formula	symmetry	system	theory	result
W4SeTe7	Cm	-0.8% uniaxial strain along [001]	r²SCAN+rVV10	lattice parameter along the a axis 28.95 Å; cell length b 3.512 Å; c-axis lattice parameter 6.025 Å; ρ_calc 9.463 g/cc; mean nearest-neighbor separation 2.671 Å; shortest Te–neighbor distance in the first coordination shell 2.710 Å
cubic RuWTa2	#225	-	DFT-r2SCAN	lattice parameter along the a axis 6.379 Å; ρ_calc 16.55 g/cc; mean nearest-neighbor separation 2.762 Å
monoclinic AgLa2F8	#12	-	DFT-r2SCAN	lattice parameter along the a axis 7.569 Å; cell length b 11.33 Å; c-axis lattice parameter 4.423 Å; ρ_calc 4.883 g/cc; mean nearest-neighbor separation 2.233 Å; cell angle beta (conventional cell) 105.5 degrees
Ga2SeTe2	Cm	-	DFT-r2SCAN	lattice parameter along the a axis 7.270 Å; cell length b 12.22 Å; c-axis lattice parameter 4.146 Å; ρ_calc 5.199 g/cc; mean nearest-neighbor separation 2.473 Å; Te–neighbour distance averaged over the 3 closest atoms 2.664 Å
dolomite-type MgSrC2O6	-	+2% (0001) biaxial strain	DFT-r2SCAN	lattice parameter along the a axis 5.011 Å; c-axis lattice parameter 16.08 Å; ρ_calc 3.305 g/cc; mean nearest-neighbor separation 1.498 Å; shortest Sr–neighbor distance in the first coordination shell 2.587 Å; distance from Sr to its farthest first-shell neighbor 2.587 Å
BeZn3O4	I-42m	-	DFT-r2SCAN	lattice parameter along the a axis 4.375 Å; c-axis lattice parameter 8.617 Å; ρ_calc 5.421 g/cc; mean nearest-neighbor separation 1.779 Å